| crystal | space group | case | functional | remark | result |
|---|---|---|---|---|---|
| GeSi<sub>11</sub> | P3m1, #156 | - | GFN1-xTB (tight binding) | - | hole mass (harmonic mean over directions) 0.364 m_e |
| ordered Ge<sub>0.25</sub>Si<sub>0.75</sub> | P3m1, #156 | - | DFT-PBEsol | doubtful: the gap is so narrow that the bands may be inverted | hole mass (harmonic mean over directions) 0.201 m_e |
| clinopyroxene MgGeO<sub>3</sub> | C2/c, #15 | - | DFT-PBEsol | - | hole mass (harmonic mean over directions) 2.027 m_e |
| AgCaLaTeO6 | F-43m | - | DFT-r2SCAN | doubtful | hole mass (harmonic mean over directions) 0.738 m_e |
| ordered Hg<sub>0.2</sub>Cd<sub>0.8</sub>Te | I-4, #82 | same cell size and shape as HgZn<sub>4</sub>Te<sub>5</sub> | vdW-DF-cx | - | hole mass (harmonic mean over directions) 0.137 m_e |
| SnSi3O8 | C2/m | +3% shear strain between [100] and [010] | DFT-PBE | - | hole mass (harmonic mean over directions) 1.378 m_e; energy relative to the unstrained cell 4.277 meV/atom; shear stress 5.029 GPa |
| Sn<sub>3</sub>GeSi<sub>2</sub>N<sub>8</sub> | Pm, #6 | (001) biaxial strain, ε = +1.5% | DFT-PBEsol | doubtful | hole mass (harmonic mean over directions) 1.805 m_e |
| Ga2AlN3 | P3m1 | +1.5% uniaxial strain along [11-20] | DFT (LDA) | - | hole mass (harmonic mean over directions) 0.504 m_e; energy relative to the unstrained cell 2.194 meV/atom; uniaxial stress, positive in tension 4.396 GPa |
| GeS | - | sheet, same cell size and shape as GeSe | WC | - | hole mass (harmonic mean over directions) 1.117 m_e |
| GeBiSb3S7 | P3m1 | - | rev-vdW-DF2 | - | hole mass (harmonic mean over directions) 0.395 m_e |
| In3GaS4 | Cm | - | PBE+D3 | - | hole mass (harmonic mean over directions) 0.285 m_e |
| PbMg3S4 | R3m | at 4 GPa | BLYP | doubtful | hole mass (harmonic mean over directions) 2.074 m_e |
| MgZn7S6Se2 | P3m1 | +3% biaxial strain in the (0001) plane, other dimensions held | DFT-PBEsol | - | hole mass (harmonic mean over directions) 0.393 m_e; energy relative to the unstrained cell 17.64 meV/atom; mean in-plane stress, positive in tension 4.492 GPa |
| ordered Hf<sub>0.75</sub>Zr<sub>0.25</sub>O<sub>2</sub> | P-4m2, #115 | (100) biaxial strain, ε = -0.8% | AM05 | doubtful | hole mass (harmonic mean over directions) 1.138 m_e |
| PbZrO2Se | P4/mmm | - | DFT-PBE | - | hole mass (harmonic mean over directions) 0.178 m_e; shear modulus (Hill average) 50.43 GPa; Young's modulus (Hill average) 129.5 GPa; elastic constant C11 272.7 GPa; elastic constant C12 102.7 GPa |
| ordered Mg<sub>0.4</sub>Zn<sub>0.6</sub>O | Cm, #8 | - | DFT-r2SCAN | doubtful | hole mass (harmonic mean over directions) 0.856 m_e |